Sc3Ir4Zn (space group R-3m) by DFT (r2SCAN) => ωp 5.82 eV, root-mean-square Fermi velocity 7.88 ×10⁵ m/s, ρ0λ product 11.9 ×10⁻¹⁶ Ω m², smallest intraband plasma frequency 5.73 eV, largest intraband plasma frequency 5.99 eV, resistivity–mean free path product along the best axis 11.3 ×10⁻¹⁶ Ω m²
MoCoNi6 (space group Amm2) by DFT (r2SCAN) => ωp 2.88 eV, root-mean-square Fermi velocity 2.04 ×10⁵ m/s, ρ0λ product 14.1 ×10⁻¹⁶ Ω m², smallest intraband plasma frequency 2.58 eV, largest intraband plasma frequency 3.03 eV, resistivity–mean free path product along the best axis 13.2 ×10⁻¹⁶ Ω m²
La4Pt3Cu (space group Pmm2) by DFT (r2SCAN) => ωp 4.51 eV, root-mean-square Fermi velocity 4.97 ×10⁵ m/s, ρ0λ product 12.7 ×10⁻¹⁶ Ω m², smallest intraband plasma frequency 3.69 eV, largest intraband plasma frequency 5.33 eV, resistivity–mean free path product along the best axis 9.29 ×10⁻¹⁶ Ω m²
SrNi4Ge6 (space group I-42m) by DFT (r2SCAN) => ωp 3.61 eV, root-mean-square Fermi velocity 4.17 ×10⁵ m/s, ρ0λ product 16.9 ×10⁻¹⁶ Ω m², smallest intraband plasma frequency 3.42 eV, largest intraband plasma frequency 3.70 eV, resistivity–mean free path product along the best axis 16.3 ×10⁻¹⁶ Ω m²
Rb2CeNb2O7 (space group Cmcm) by r2SCAN+U => ωp 2.22 eV, root-mean-square Fermi velocity 4.92 ×10⁵ m/s, ρ0λ product 49.2 ×10⁻¹⁶ Ω m², smallest intraband plasma frequency 0.03 eV, largest intraband plasma frequency 2.76 eV, resistivity–mean free path product along the best axis 32.0 ×10⁻¹⁶ Ω m²
PdRhIrO6 (space group P-31c) by DFT (r2SCAN) => ωp 1.35 eV, root-mean-square Fermi velocity 1.95 ×10⁵ m/s, ρ0λ product 57.6 ×10⁻¹⁶ Ω m², smallest intraband plasma frequency 1.26 eV, largest intraband plasma frequency 1.52 eV, resistivity–mean free path product along the best axis 50.3 ×10⁻¹⁶ Ω m²
Y5Ir3 (space group P63/mcm) by DFT (r2SCAN) => ωp 2.07 eV, root-mean-square Fermi velocity 2.63 ×10⁵ m/s, ρ0λ product 32.7 ×10⁻¹⁶ Ω m², smallest intraband plasma frequency 1.98 eV, largest intraband plasma frequency 2.23 eV, resistivity–mean free path product along the best axis 26.9 ×10⁻¹⁶ Ω m²
La2NiPtN (space group P4/mmm) by DFT (r2SCAN) => ωp 4.20 eV, root-mean-square Fermi velocity 4.57 ×10⁵ m/s, ρ0λ product 14.3 ×10⁻¹⁶ Ω m², smallest intraband plasma frequency 3.94 eV, largest intraband plasma frequency 4.67 eV, resistivity–mean free path product along the best axis 10.9 ×10⁻¹⁶ Ω m²
Co3PdSe8 (space group C2/m) by r2SCAN+rVV10 => ωp 3.84 eV, root-mean-square Fermi velocity 4.44 ×10⁵ m/s, ρ0λ product 16.2 ×10⁻¹⁶ Ω m², smallest intraband plasma frequency 2.96 eV, largest intraband plasma frequency 4.30 eV, resistivity–mean free path product along the best axis 13.1 ×10⁻¹⁶ Ω m²
Gd2PdSi3 (space group P6/mmm) by DFT (r2SCAN) => ωp 3.07 eV, root-mean-square Fermi velocity 4.41 ×10⁵ m/s, ρ0λ product 24.1 ×10⁻¹⁶ Ω m², smallest intraband plasma frequency 3.04 eV, largest intraband plasma frequency 3.13 eV, resistivity–mean free path product along the best axis 22.2 ×10⁻¹⁶ Ω m²
Ca2MgIr3Si4 (space group P-4m2) by DFT (r2SCAN) => ωp 4.32 eV, root-mean-square Fermi velocity 4.91 ×10⁵ m/s, ρ0λ product 14.0 ×10⁻¹⁶ Ω m², smallest intraband plasma frequency 2.97 eV, largest intraband plasma frequency 4.85 eV, resistivity–mean free path product along the best axis 11.1 ×10⁻¹⁶ Ω m²
LaNbSi (space group I4/mmm) by DFT (r2SCAN) => ωp 2.77 eV, root-mean-square Fermi velocity 3.40 ×10⁵ m/s, ρ0λ product 24.1 ×10⁻¹⁶ Ω m², smallest intraband plasma frequency 1.52 eV, largest intraband plasma frequency 3.21 eV, resistivity–mean free path product along the best axis 18.5 ×10⁻¹⁶ Ω m²
Sc3InS (space group Pm-3m) by DFT (r2SCAN) => ωp 2.89 eV, root-mean-square Fermi velocity 3.81 ×10⁵ m/s, ρ0λ product 23.0 ×10⁻¹⁶ Ω m²
LaNi5Ge3 (space group Cmcm) by DFT (r2SCAN) => ωp 2.60 eV, root-mean-square Fermi velocity 2.68 ×10⁵ m/s, ρ0λ product 21.7 ×10⁻¹⁶ Ω m², smallest intraband plasma frequency 2.40 eV, largest intraband plasma frequency 2.92 eV, resistivity–mean free path product along the best axis 17.5 ×10⁻¹⁶ Ω m²
CoInSn4 (space group C2/c) by DFT (r2SCAN) => ωp 3.83 eV, root-mean-square Fermi velocity 5.65 ×10⁵ m/s, ρ0λ product 20.7 ×10⁻¹⁶ Ω m², smallest intraband plasma frequency 3.54 eV, largest intraband plasma frequency 4.26 eV, resistivity–mean free path product along the best axis 17.3 ×10⁻¹⁶ Ω m²
Ti3RuSe6 (space group R-3) by DFT (r2SCAN) => ωp 2.02 eV, root-mean-square Fermi velocity 2.44 ×10⁵ m/s, ρ0λ product 31.1 ×10⁻¹⁶ Ω m², smallest intraband plasma frequency 1.64 eV, largest intraband plasma frequency 2.18 eV, resistivity–mean free path product along the best axis 26.6 ×10⁻¹⁶ Ω m²